First-principles data

| Compound | Symmetry | Case | experiment | Method | Result |
|---|---|---|---|---|---|
| TiSiO4 | I41/a | +4.5% uniaxial strain along [110], other dimensions held | - | hybrid DFT (HSE06) | computed band gap Eg 3.88 eV |
| Al2Ga6Se5S3 | #156 | -1.5% biaxial strain in the (0001) plane | - | rev-vdW-DF2 | effective mass of electrons 0.68 mₑ |
| Ta2O5 (tantalum(V) oxide) | #12 | +0.8% uniaxial strain along [001] | unstrained Ta2O5 (phase not stated): density 8.2 g/cm³ (given as specific gravity) | hybrid DFT (HSE06) | unit-cell edge length a 8.645 Å; lattice constant b 6.659 Å; c lattice constant 5.936 Å; crystal density 5.781 g/cm^3; nearest-neighbor distance averaged over all atoms 1.871 Å; distance from tantalum to the closest atom in its first coordination shell 1.848 Å |
| Cd2Mg4S3Se3 | P3m1 | - | - | hybrid DFT (HSE06) | effective mass of electrons 0.21 mₑ |